1. amorphous (HfO₂)₀.₉(TiO₂)₀.₁: DFT-r2SCAN (remark: a learned potential made the glass) static relative permittivity 20.4
2. amorphous (B₂O₃)₀.₄₂₆(SiO₂)₀.₃₆₁(Al₂O₃)₀.₁₄₈(La₂O₃)₀.₀₆₆: r2SCAN with HSE06's shift (remark: a learned potential made the glass) index of refraction (n) for 633 nm light 1.531
3. amorphous (HfO₂)₀.₈₆₄(Ta₂O₅)₀.₁₃₆: r2SCAN with HSE06's shift (remark: a learned potential made the glass) calculated Tauc band gap 5.01 eV, index of refraction (n) for 633 nm light 2.113
4. amorphous Ta38Zr32Hf30 oxide: r2SCAN+rVV10 (remark: a learned potential made the glass) volumetric mass density 7.579 g/cm^3, E-modulus 119 GPa, average number of nearest neighbors per cation 6.23, bond length (mean) 2.067 Å, ΔE_form -3.41 eV/atom